| Formula | Space group | Functional | Result |
|---|---|---|---|
| WPt2Zn | P4/mmm | DFT (r2SCAN) | 5d orbital population per W atom (occupied states) 5.0; occupied W 5d band centre relative to EF -3.47 eV; 5d orbital population per Pt atom (occupied states) 9.0; occupied Pt 5d band centre relative to EF -4.36 eV; 3d orbital population per Zn atom (occupied states) 10; occupied Zn 3d band centre relative to EF -7.78 eV |
| K2MgHF3 | Immm | DFT (r2SCAN) | 3p orbital population per K atom (occupied states) 6.0; normalized first moment of the occupied K 3p projected density of states about the VBM -11.88 eV; 1s orbital population per H atom (occupied states) 1.7; normalized first moment of the occupied H 1s projected density of states about the VBM -0.54 eV; 2p orbital population per F atom (occupied states) 5.8; normalized first moment of the occupied F 2p projected density of states about the VBM -3.24 eV |
| PbMoP2O8 | C2/c | r2SCAN+U | 3p orbital population per P atom (occupied states) 1.0; normalized first moment of the occupied P 3p projected density of states about the VBM -6.31 eV; 2p orbital population per O atom (occupied states) 4.9; normalized first moment of the occupied O 2p projected density of states about the VBM -4.20 eV |
| Na4NiRhO6 | C2 | r2SCAN+U | 3d orbital population per Ni atom (occupied states) 8.1; normalized first moment of the occupied Ni 3d projected density of states about the VBM -3.31 eV; 4d orbital population per Rh atom (occupied states) 6.7; normalized first moment of the occupied Rh 4d projected density of states about the VBM -4.16 eV; 2p orbital population per O atom (occupied states) 5.0; normalized first moment of the occupied O 2p projected density of states about the VBM -2.70 eV |
| YMo2Fe10 | Immm | DFT (r2SCAN) | 4d orbital population per Y atom (occupied states) 2.3; occupied Y 4d band centre relative to EF -2.46 eV; 4d orbital population per Mo atom (occupied states) 5.4; occupied Mo 4d band centre relative to EF -2.73 eV; 3d orbital population per Fe atom (occupied states) 6.7; occupied Fe 3d band centre relative to EF -2.60 eV |
| Ba3Pd2Sb4 | C2/m | r2SCAN+rVV10 | 5p orbital population per Ba atom (occupied states) 6.0; occupied Ba 5p band centre relative to EF -13.57 eV; 4d orbital population per Pd atom (occupied states) 9.5; occupied Pd 4d band centre relative to EF -2.71 eV; 5s orbital population per Sb atom (occupied states) 1.7; occupied Sb 5s band centre relative to EF -9.29 eV |
| Pd2Zn2In | P4/mbm | DFT (r2SCAN) | 4d orbital population per Pd atom (occupied states) 9.5; occupied Pd 4d band centre relative to EF -3.28 eV; 3d orbital population per Zn atom (occupied states) 10; occupied Zn 3d band centre relative to EF -7.64 eV; 5s orbital population per In atom (occupied states) 1.2; occupied In 5s band centre relative to EF -6.39 eV |
| HfIr4Sn6 | I-42m | DFT (r2SCAN) | 5p orbital population per Sn atom (occupied states) 2.6; occupied Sn 5p band centre relative to EF -4.14 eV |
| LaZnIn2 | Cmcm | DFT (r2SCAN) | 5d orbital population per La atom (occupied states) 2.3; occupied La 5d band centre relative to EF -2.20 eV; 4f orbital population per La atom (occupied states) 0.1; occupied La 4f band centre relative to EF -1.50 eV; 3d orbital population per Zn atom (occupied states) 9.9; occupied Zn 3d band centre relative to EF -7.80 eV |
| USe2O7 | P-1 | r2SCAN+rVV10 | 6d orbital population per U atom (occupied states) 1.7; normalized first moment of the occupied U 6d projected density of states about the VBM -3.36 eV; 5f orbital population per U atom (occupied states) 2.6; normalized first moment of the occupied U 5f projected density of states about the VBM -1.68 eV; 4p orbital population per Se atom (occupied states) 2.1; normalized first moment of the occupied Se 4p projected density of states about the VBM -4.78 eV |
| La4GdSe5 | R-3m | r2SCAN+rVV10 | 5d orbital population per La atom (occupied states) 2.1; 4f orbital population per La atom (occupied states) 0.2; occupied La 4f band centre relative to EF -2.24 eV; 5d orbital population per Gd atom (occupied states) 2.1; 4f orbital population per Gd atom (occupied states) 7.1; occupied Gd 4f band centre relative to EF -6.21 eV |
| Nb5VRu4 | P4/mmm | DFT (r2SCAN) | 4d orbital population per Nb atom (occupied states) 4.1; occupied Nb 4d band centre relative to EF -3.09 eV; 3d orbital population per V atom (occupied states) 3.9; occupied V 3d band centre relative to EF -1.46 eV; 4d orbital population per Ru atom (occupied states) 7.3; occupied Ru 4d band centre relative to EF -3.46 eV |
| Ca3Ir4Ga7 | C2/m | DFT (r2SCAN) | 5d orbital population per Ir atom (occupied states) 8.3; occupied Ir 5d band centre relative to EF -2.60 eV; 4s orbital population per Ga atom (occupied states) 1.2; occupied Ga 4s band centre relative to EF -6.73 eV; 4p orbital population per Ga atom (occupied states) 2.2; occupied Ga 4p band centre relative to EF -3.48 eV |
| Ba6RhN2Br3 | C2/m | r2SCAN+rVV10 | 5p orbital population per Ba atom (occupied states) 6.0; normalized first moment of the occupied Ba 5p projected density of states about the VBM -12.65 eV; 4d orbital population per Rh atom (occupied states) 9.1; normalized first moment of the occupied Rh 4d projected density of states about the VBM -0.82 eV; 2p orbital population per N atom (occupied states) 4.7; normalized first moment of the occupied N 2p projected density of states about the VBM -0.47 eV |
| NbV5(PO4)6 | P1 | r2SCAN+U | 2p orbital population per O atom (occupied states) 5.0; normalized first moment of the occupied O 2p projected density of states about the VBM -5.26 eV |
| CeTiO3Br | C2/m | r2SCAN+U | 2p orbital population per O atom (occupied states) 4.8; normalized first moment of the occupied O 2p projected density of states about the VBM -4.52 eV; 4p orbital population per Br atom (occupied states) 5.4; normalized first moment of the occupied Br 4p projected density of states about the VBM -3.67 eV |